| Crystal | Space group | Functional | B0 [GPa] |
|---|---|---|---|
| CdMgS2 | Pmn21, No. 31 | DFT (r2SCAN) | 54 |
| Pd5YP | P4/mmm, No. 123 | DFT (r2SCAN) | 154 |
| AlAgSiO4 | I-4, No. 82 | DFT (r2SCAN) | 87 |
| Ir3Zr4 | R-3m, No. 166 | DFT (r2SCAN) | 171 |
| WMo3Te2S6 | P-6m2 | r2SCAN+rVV10 | 55 |
| Al6CuNi5 | Cmmm, No. 65 | DFT (r2SCAN) | 170 |
| Rb2SeOF4 | Cmcm, No. 63 | DFT (r2SCAN) | 27 |
| PdFe2MgO6 | R3, No. 146 | r2SCAN+U | 200 |
| BaLa2O4 | Fd-3m | DFT (r2SCAN) | 93 |
| NbMo4 | C2/m | DFT (r2SCAN) | 253 |
| C12H9Ag3As2N2O12 | P-1, No. 2 | r2SCAN+rVV10 | 27 |
| GaGeSe | R-3m | r2SCAN+rVV10 | 38 |